{"compound": "rubidium tetraperoxotantalate (Rb3Ta(O2)4)", "space_group": "I-42m, #121", "system": "(110)-oriented surface, outermost layer half a plane of Rb, subsurface O, from the bulk band edges", "method": "r2SCAN meta-GGA", "IP [eV]": 4.04}
{"compound": "ordered AgGaSe1.5S0.5", "space_group": "C2, #5", "system": "(001)-oriented surface, outermost layer Se, subsurface Ga, from the bulk band edges", "method": "r2SCAN meta-GGA", "IP [eV]": 5.82}
{"compound": "ordered AgAlTe1.5S0.5", "space_group": "C2, #5", "system": "(110)-oriented surface, outermost layer Ag, subsurface Te, from the bulk band edges", "method": "r2SCAN+rVV10", "IP [eV]": 5.40}
{"compound": "BaGd2O4", "space_group": "Fd-3m, #227", "system": "(100)-oriented surface, outermost layer half a plane of Ba, subsurface 2 O, from the bulk band edges", "method": "HSE06 hybrid DFT", "IP [eV]": 4.84}
{"compound": "double perovskite yttrium nickel manganite", "system": "(111)-oriented surface, outermost layer 3 O, subsurface O, from the bulk band edges", "method": "HSE06 hybrid DFT", "IP [eV]": 7.11}
{"compound": "Ba4WN4Cl2", "space_group": "P2_1/m, #11", "system": "(100)-oriented surface, outermost layer Ba, subsurface N, from the bulk band edges", "method": "r2SCAN+rVV10", "IP [eV]": 3.11}
{"compound": "monopotassium cyanamide (CHKN2)", "space_group": "P2_12_12_1, #19", "system": "(011)-oriented surface, outermost layer H, subsurface NH, from the bulk band edges", "method": "HSE06 hybrid DFT", "IP [eV]": 5.61}
{"compound": "Cu2CdSiTeSe3", "space_group": "Cm, #8", "system": "(110)-oriented surface, outermost layer half a plane of Cd, subsurface Te, from the bulk band edges", "method": "HSE06 hybrid DFT", "IP [eV]": 5.17}